| compound | symmetry | system | functional | result |
|---|---|---|---|---|
| Al7Ti3 | C2/m, No. 12 | -2.4% (001) biaxial strain | PET-OMAD-S (machine-learned potential) | strain energy 13.22 meV per atom; mean biaxial stress (tension positive) -5.973 GPa |
| Ga5Al2P4Sb3 | R3m | -1.2% biaxial strain in the (10-10) plane | PET-OMAD-S (machine-learned potential) | strain energy 2.642 meV per atom; mean biaxial stress (tension positive) -1.480 GPa |
| AlInAuCuTe4 | I-4, No. 82 | +0.8% (110) biaxial strain | optPBE-vdW | strain energy 0.868 meV per atom; mean biaxial stress (tension positive) 0.589 GPa |
| Al3Ga5P8 | Amm2, No. 38 | under uniaxial strain of -1% in the [001] direction | GFN1-xTB (tight binding) | strain energy 0.451 meV per atom; applied uniaxial stress (σ > 0 for tension) -0.656 GPa |